Simulation summary

Crystal	Symmetry	System	Method	Remark	Result
gas-phase electron–ZnCl₂ collision process yielding the ZnCl⁺ fragment ion, a neutral Cl atom and 2 free electrons	-	-	B2GP-PLYP-D3(BJ)//ωB97X-D3(BJ)	not checked against measurements	thermochemical reaction threshold ΔE(0 K) 13.23 eV
amorphous In-Ga oxide (In:Ga = 3:1)	-	In atom (bonded to 6 O at 2.09 to 2.55 Å), defect-free, quenched sample 1	LAK on r2SCAN geometries	such values missed their lab check, which had only other elements; a learned potential made the glass	¹¹⁵In quadrupolar coupling constant C_Q 327 MHz
amorphous gallium-zinc oxide (1:1 Ga:Zn)	-	O atom (bonded to 1 Ga and 3 Zn; 3.11 Å from the defect) at an O vacancy (charge 0; the missing O was bonded to 2 Ga and 1 Zn; nearest metals Ga at 1.4 Å, Zn at 1.8 Å, Ga at 2.1 Å, Ga at 3.3 Å and Zn at 3.3 Å)	DFT-r2SCAN	not checked against measurements; a learned potential made the glass; with the core hole its sign may differ	initial-state chemical shift of the O 1s binding energy from its mean in the defect-free film -0.04 eV; ΔE_B(O 1s, initial state) with respect to the same site in the defect-free cell -0.10 eV
CHNH₂(ads) → CNH₂(ads) + H(ads) on the Ir(111) surface	-	-	rev-vdW-DF2	not checked against measurements	ΔE_r (each adsorbed species calculated separately) -0.24 eV
reaction HCOOH* → HCO* + OH* on Ru(0001) precovered with 1.3 (EtCp) per nm²	-	slab area 1.59 × 10⁻¹⁴ cm² per cell	RPBE//rev-vdW-DF2	an adsorbed state may be short-lived	transition-state energy relative to the separately adsorbed products 0.64 eV
Cl replacing one S atom in isolated 1L pentagonal PdS₂	-	-	r2SCAN+rVV10	-	q at E_F = E_VBM + E_g/2 0.00 e
AlH₃I(a) → AlH₂I(a) + H(a) on the Al-terminated (110) face of Al₃Ta	-	-	rev-vdW-DF2	-	TS Al···H distance (bond cleavage) 3.12 Å; imaginary frequency of the transition state (magnitude, rigid slab) 322 cm-1; total net Bader charge of the adsorbed species in the TS geometry -1.64 e; zero-point energy correction to the forward activation energy -0.04 eV
La3V2N6	I4/mmm	r2SCAN structure	DFT-r2SCAN	-	ballistic-limit conductance per cross-sectional area, current crossing the (001) plane 0.0662 ×10¹⁵ S/m²; ballistic-limit conductance per cross-sectional area, current crossing the (100) plane 0.286 ×10¹⁵ S/m²; ballistic-limit conductance per cross-sectional area, current crossing the (110) plane 0.303 ×10¹⁵ S/m²; ballistic-limit conductance per cross-sectional area, current crossing the (101) plane 0.281 ×10¹⁵ S/m²; ballistic-limit conductance per cross-sectional area, current crossing the (111) plane 0.300 ×10¹⁵ S/m²
SiO₂(101) surface (α-cristobalite) bearing 4.9 OH/nm² as single silanols	-	reaction O-SiH2(NHtBu)* + H2O + H2O → O-SiH2(OH)* + tBuNH2 + H2O (co-reactant's ligand exchange; following O-H* + SiH2(NHtBu)2 → O-SiH2(NHtBu)* + tBuNH2; the grafted Si is bonded to one O of the surface), slab model with a 1.63 nm² lateral cell	ωB97M-V//r2SCAN+rVV10 with a CCSD(T) cluster correction	not checked against measurements	coadsorption energy of the two molecules prior to reaction (negative when bound) -1.12 eV; net reaction energy including product desorption, from separated reactants to separated products -0.10 eV; pre-desorption reaction energy, from separated reactants to adsorbed products -1.22 eV; combined desorption energy of both gas-phase products 1.13 eV
Nb on the Ti site at the 180° ferroelectric domain wall on the (100) plane in tetragonal PbTiO₃	-	strained to match SrTiO₃ in a and b, defect carrying charge +1 at (0.5, 0.5, 0.5) in units of the non-polar parent's lattice vectors, sheet density of one defect per 145 Å² of wall	LDA on r2SCAN+rVV10 geometries	not checked against measurements; uncorrected for its images' field, which can attract the wall	energy of attraction between the defect and the domain wall (negative if they repel) 0.031 eV; defect energy offset between the two domains, magnitude 0.001 eV
unmodified gold (111)	-	ordered monolayer of the thiol C10H5F17S (R-SH → RS* + ½ H2, R = 1H,1H,2H,2H-perfluorodecyl), molecules packed at 2.75 per nm², 1 to a cell	rev-vdW-DF2	this kind of calculation missed its lab check; without the metal adatoms that real thiolates bind; without the herringbone reconstruction	monolayer thickness d between the uppermost atoms of the uncoated substrate and of the molecules, neglecting H 11.1 Å
S at the Σ9 (114)[1-10] symmetric tilt grain boundary in fcc Rh	-	most stable site, one solute atom per 1.23 nm²	DFT-r2SCAN	-	nearest Rh neighbor distance of the S solute 2.26 Å; net Bader charge of the S solute -0.33 e; Voronoi cell volume of the S solute 13.4 Å3
the aqueous cleavage of the Si-N bond of Si(NH2)3-NHSi(CH3)3 (a cluster model of SiCN) by HF2⁻	-	3 further explicit waters, etchant at 1 mol/L, associative path	LC-ωPBE-D3(BJ)/SMD//B3LYP-D4	this method missed its lab check; probably overstates the barrier, as another protonated group would leave first; ωB97M-V's Si-N barriers are far below those from measured etch rates	largest free energy barrier at 25 °C measured from the reactants or any preceding minimum 42.6 kJ mol⁻¹; log₁₀(k_TST/s⁻¹) per bond (25 °C, [etchant] = 1 M) 5.3
the gas-phase dissociative electron attachment e⁻ + ZrH(NHMe)3 → Zr(NHMe)3 + H⁻	-	-	B2GP-PLYP-D3(BJ)//ωB97X-D3(BJ)	not checked against measurements	thermochemical reaction threshold ΔE(0 K) 2.62 eV
amorphous HfO2 on amorphous InGa3Zn2O8	-	O vacancy with added F (charge +1; 0.8 Å into the amorphous InGa3Zn2O8 from the interface; nearest its centre are F at 0.0 Å, Ga at 1.9 Å and Zn at 2.0 Å) in a stack	PBEsol on HSE06 geometries	atoms' shifts narrowly missed their lab check; one small model of the interface; includes a wider rearrangement of the stack	defect-induced initial-state In 3d CLS of a single atom at 3.7 Å from the centre of the defect 0.13 eV; defect-induced initial-state O 1s CLS of a single atom at 3.7 Å from the centre of the defect 0.15 eV; defect-induced initial-state O 1s CLS of a single atom at 3.8 Å from the centre of the defect 0.17 eV; defect-induced initial-state In 3d CLS of a single atom at 3.9 Å from the centre of the defect 0.17 eV
abstraction reaction SiH₃N(CH₃)₂ + H → SiH₂N(CH₃)₂ + H₂ in the gas phase	-	-	ωB97M-V//ωB97X-D3(BJ)	this method missed its lab check on activation energies	activation enthalpy at 298 K relative to the separated reactants on the doublet surface 9.3 kJ mol⁻¹